First-principles data

Crystal, Space group, Theory, Shear modulus μ [GPa], Tensile modulus [GPa], measured
triclinic Ga31TiSb24As8, "P1, No. 1", r2SCAN+rVV10, 34, 86, -
hexagonal Cu2Pt3Ba, "P6/mmm, No. 191", DFT (r2SCAN), 62, 162, -
trigonal RuBaTeO6, "P312, No. 149", DFT (r2SCAN), 39, 104, -
anti-ThCr2Si2-type BiLa2O2, -, DFT (r2SCAN), 32, 82, -
monoclinic Al16Ga8In7CuO48, "C2, No. 5", DFT (r2SCAN), 64, 164, -
tetragonal Ba2S3, "I41md, No. 109", r2SCAN+rVV10, 18, 46, -
Ni19Ge12, C2, DFT (r2SCAN), 62, 166, -
U2Ge3Si3, Pmmm, DFT (r2SCAN), 75, 181, -
monoclinic ZnC2O4, "P21/c, No. 14", r2SCAN+rVV10, 40, 98, -
orthorhombic Sn2Au3La, "Immm, No. 71", DFT (r2SCAN), 23, 62, -
triclinic W2CoYO8, "P-1, No. 2", r2SCAN+U, 70, 183, -
tetragonal Ga2TeS2, "I41md, No. 109", r2SCAN+rVV10, 24, 57, -
triclinic Ti8Al7LiN16, "P-1, No. 2", DFT (r2SCAN), 196, 473, -
cubic Ag32ZrSc31, "Im-3m, No. 229", DFT (r2SCAN), 32, 86, -
triclinic Ti3FeBaNa2KSi4O18, "P1, No. 1", r2SCAN+U, 50, 127, -
YTe2, P4/nmm, r2SCAN+rVV10, 28, 73, -
rhombohedral ZrSc8N6, "R-3, No. 148", r2SCAN+rVV10, 80, 200, -
orthorhombic FeHfSi, "Pnma, No. 62", DFT (r2SCAN), 104, 258, -
orthorhombic V7CoCu8O32, "Fmm2, No. 42", r2SCAN+U+rVV10, 41, 109, -
tetragonal AgTiZr, "I4mm, No. 107", DFT (r2SCAN), 46, 123, -
Sr5InAl5, P-6m2, DFT (r2SCAN), 22, 55, -
zinc-blende AlAs, -, DFT (r2SCAN), 45, 113, "shear modulus = 42.4 GPa, Young's modulus = 116 GPa"
BaPb15Se16, Im-3m, r2SCAN+rVV10, 29, 73, -
BiGeTe3, P-31m, r2SCAN+D4, 12, 30, -